With r2SCAN, we obtain for an isolated Cu impurity in Ta₃S₂ (#39) (remark: it replaces S; with a chemical potential of -2.18 eV for the replaced atom) a solution energy E_sol (elemental solute reference) of 1.50 eV. With r2SCAN, we obtain for the (20-1) facet of Ni₂Y₃La₂ (#12) (outermost layer La, subsurface Y) a shift of the outer La atoms toward the vacuum, relative to the slab midplane of -0.24 Å. Calculations on the (001) facet of Sc₃Te₄ (#12) (outermost layer Te, subsurface Sc) with r2SCAN+rVV10 yield an electron work function of 4.42 eV. With r2SCAN, we obtain for bcc elemental iron a μ_0M_s of 2.62 T and a spin polarization ratio at the Fermi level of -66 %. Measurements on it find a saturation magnetisation of 2.2 T (bcc). With HSE06, we obtain for the (010) surface of SnSO4 (P-1) (ending in O over O and Sn, from the bulk band edges) an EA of 1.87 eV. With r2SCAN, we obtain for a random alloy of Lu2Ru0.5Ti1.5O7 (Fd-3m) (remark: The cell didn't keep the structure that is given, since the atoms of one kind of site moved 0.12 Å together, so its values are those of a distorted form) a formation energy from the elements of -3.30 eV/atom. With HSE06, we obtain for Zn_{Ga} in wurtzite gallium(III) phosphide a (-/0) acceptor level above the valence band of 0.06 eV and a (-/0) acceptor level below the conduction band of 2.11 eV. In experiments on GaP (F-43m), the defect level above the valence band is 70 meV (for Zn, acceptor, isolated, approximate). Calculations on interstitial H in CsRb2CdH5 (I4/mcm) with r2SCAN with HSE06 band edges yield a (-/+) transition level above the valence band of 2.57 eV and a (-/+) transition level below the conduction band of 1.21 eV. Calculations on the (011) facet of SnCu₂Te₃ (#44) (outermost layer Cu, subsurface Te) with r2SCAN+rVV10 yield an electron work function of 4.43 eV. Calculations on the (0001) facet of NbZrC₂ (#166) (outermost layer a half layer of Zr, subsurface C) with r2SCAN yield an electron work function of 3.17 eV. With r2SCAN with HSE06 band edges, we obtain for V_{Ge} in CuDy₃GeSe₇ (#173) (defect formation energy minimized over growth conditions) (remark: further charges may be stable) an energy of defect formation with the Fermi level at the gap centre of 3.01 eV. Calculations on N on O's site in Ba3Zr2O7 (I4/mmm) (site 8g at 0 0.5 0.1) with r2SCAN with HSE06 band edges yield an emission FWHM at 300 K for electron capture in charge state 0 of 0.64 eV. Calculations on interstitial S in bismuthinite (Bi2S3) (Pnma) with r2SCAN+rVV10 with HSE06 band edges yield a (2+/4+) transition level above the valence band of 0.64 eV, a (2+/4+) transition level below the conduction band of 1.35 eV, a (0/2+) transition level above the valence band of 0.85 eV, a (0/2+) transition level below the conduction band of 1.13 eV, a (2-/0) transition level above the valence band of 1.71 eV and a (2-/0) transition level below the conduction band of 0.28 eV. Calculations on the (100) facet of W₁₇O₄₇ (#10) (outermost layer O, subsurface W, O, O and WO₂) with r2SCAN yield an isotropic part of the surface stress tensor (positive for tension) of 1.8 N/m. Calculations on the (001) facet of MgBi₂O₄ (#12) (outermost layer O, subsurface Bi) with r2SCAN yield a shift of the outer O atoms toward the vacuum, relative to the slab midplane of -0.01 Å. With HSE06, we obtain for the (210) facet of magnesium tetraborate (#63) (outermost layer BO (out of B₃O₆), subsurface BO, B₂O₅ (out of B₃O₆) and Mg, from the bulk band edges) an ionization potential of 8.03 eV.